Simulation summary

Compound; Symmetry; System; Method; Enthalpy difference with respect to the I-4m2 structure [meV/atom]
cubic SiSn; F-43m, No. 216; under an applied pressure of 2 GPa; CHGNet 0.3.0 (machine-learned potential); -157.5